1. HfTiAl6 (space group P4/mmm): DFT-r2SCAN principal EFG component Vzz at the Hf site 0.83 ×10²¹ V/m², ηQ(Hf) 0.00, magnitude of the Hf quadrupole coupling constant 68.0 MHz, highest nuclear quadrupole resonance frequency of hafnium 14.6 MHz, principal EFG component Vzz at the Ti site -0.07 ×10²¹ V/m², ηQ(Ti) 0.00
2. TaVO5 (space group Pnma): DFT-r2SCAN principal EFG component Vzz at the Ta site 2.88 ×10²¹ V/m², ηQ(Ta) 0.58, magnitude of the Ta quadrupole coupling constant 221 MHz, highest nuclear quadrupole resonance frequency of tantalum 45.7 MHz, principal EFG component Vzz at the V site -0.81 ×10²¹ V/m², ηQ(V) 0.47
3. Pd2PbBi (space group Cm): DFT-r2SCAN principal EFG component Vzz at the Bi site -14.8 ×10²¹ V/m², ηQ(Bi) 0.56, magnitude of the Bi quadrupole coupling constant 151 MHz, highest nuclear quadrupole resonance frequency of bismuth 24.6 MHz
4. Ag3Au2Zn (space group Cmmm): DFT-r2SCAN principal EFG component Vzz at the Zn site 2.03 ×10²¹ V/m², ηQ(Zn) 0.21, magnitude of the Zn quadrupole coupling constant 6.00 MHz, highest nuclear quadrupole resonance frequency of zinc 1.78 MHz
5. BaSn6Te8 (space group P-3): r2SCAN+rVV10 principal EFG component Vzz at the Ba site 13.2 ×10²¹ V/m², ηQ(Ba) 0.00, magnitude of the Ba quadrupole coupling constant 75.2 MHz, highest nuclear quadrupole resonance frequency of barium 37.6 MHz, principal EFG component Vzz at the Sn site -2.31 ×10²¹ V/m², ηQ(Sn) 0.46
6. Mo2Mn3Fe (space group P63/mmc): DFT-r2SCAN principal EFG component Vzz at the Mo site -3.23 ×10²¹ V/m², ηQ(Mo) 0.15, magnitude of the Mo quadrupole coupling constant 1.72 MHz, highest nuclear quadrupole resonance frequency of molybdenum 0.512 MHz, principal EFG component Vzz at the Mn site -2.14 ×10²¹ V/m², ηQ(Mn) 0.08
7. Ti8Sn2C3N3 (space group P-3m1): DFT-r2SCAN principal EFG component Vzz at the Sn site -27.7 ×10²¹ V/m², ηQ(Sn) 0.00
8. Rb3CaHg2Cl9 (space group P-3m1): r2SCAN+rVV10 principal EFG component Vzz at the Ca site 0.028 ×10²¹ V/m², ηQ(Ca) 0.00, magnitude of the Ca quadrupole coupling constant 0.028 MHz, highest nuclear quadrupole resonance frequency of calcium 0.006 MHz